Calculated properties

Compound, Symmetry, Method, Remark, Electron effective mass [electron masses]
SnAg2MgSSe3, Cm, HSE06, -, 0.16
AlAgGeSe4, I-4, WC, -, 0.15
AgK5O2Te, P4/mmm, HSE06, doubtful, 0.60
MgLiNaS2, I-4m2, r²SCAN, -, 0.30